DFT results

With PET-OMat-S (machine-learned potential), we obtain for NiCr3C4 in Pmmm a shear modulus (Hill average) of 117.4 GPa, a Young's modulus (Hill average) of 309.5 GPa, a Poisson's ratio (Hill average) of 0.318, a longitudinal speed of sound in a polycrystal of 8.251 km/s, a transverse speed of sound in a polycrystal of 4.262 km/s and an elastic Debye temperature of 697.9 K.

With DFT (LDA), we obtain for TaHfN in P31m a density of states within about 0.2 eV of the Fermi level of 0.395 states/eV per atom.

With SCAN, we obtain for Al6N5P in Cm a hole mass (harmonic mean over directions) of 0.385 m_e.

Calculations on Cd3Zn2O5 in R-3m (+2% [0001] uniaxial strain) with DFT-PBE yield an energy relative to the unstrained cell of 2.434 meV/atom and a uniaxial stress, positive in tension of 3.249 GPa.

Calculations on t-HfO2 (+3% [100] uniaxial strain) with DFT-PBE yield a lowest optical phonon at the zone centre (negative if imaginary) of -111.0 cm⁻¹.

Calculations on Sn4S5Se3 in R3m with PET-OMAD-S (machine-learned potential) yield a lowest optical phonon at the zone centre (negative if imaginary) of 55.04 cm⁻¹.

Calculations on Sn5S2SeTe2 in I4mm with MACE-MPA-0 (machine-learned potential) yield a formation energy of -0.34 eV/atom.

Calculations on TaZr5C4Si2 in P-3m1 with DFT (LDA) yield a formation energy of -0.87 eV/atom.